DFT results

Task: estimate the PBEsol result for NiCu$_2$Al$_4$ [No. 65].
Answer: softest optical mode frequency at q = 0 (negative if unstable) 102.4 cm⁻¹